Calculated properties

ZrAuAl intermetallic in No. 216, (001) plane strained biaxially by +2% by r²SCAN → ρ<sub>calc</sub> 8.239 g/cm^3, mean nearest-neighbour distance 2.744 Å, minimum distance from Au to its nearest neighbors 2.744 Å, distance from Au to its farthest first-shell neighbor 2.744 Å, ε<sub>⊥</sub> (normal to the (001) plane) -1.859 %
VAg intermetallic in No. 129, fixed TiAg cell by revTPSS (remark: doubtful) → average band velocity magnitude at E<sub>F</sub> 2.996 10⁵ m/s
Nb2CrMn in Fm-3m by vdW-DF-C09 (remark: doubtful) → average band velocity magnitude at E<sub>F</sub> 4.035 10⁵ m/s
B<sub>4</sub>PAsSb<sub>2</sub> in No. 121 by SevenNet-l3i5 (machine-learned potential) → compression modulus 138 GPa
Na<sub>2</sub>SbInTe<sub>4</sub> in No. 10 by r²SCAN (remark: without LO-TO splitting) → maximum zone-center phonon frequency (no LO-TO splitting) 171 cm⁻¹
Mn2FeGa in F-43m, -3% biaxial strain in the (001) plane by DFT-LDA (remark: doubtful) → DOS within ~0.2 eV of E<sub>F</sub> 1.009 states/eV per atom, average band velocity magnitude at E<sub>F</sub> 1.353 10⁵ m/s, spin polarization near the Fermi level 76.56 %, highest spin moment of any atom 2.562 μ_B
KBaSrO<sub>6</sub>I in No. 146 by GGA-PBEsol (remark: without LO-TO splitting) → maximum zone-center phonon frequency (no LO-TO splitting) 665 cm⁻¹
cadmium indium bismuth sulfide (CdIn<sub>4</sub>Bi<sub>4</sub>S) in No. 160 by HSE → calculated energy band gap 0.00 eV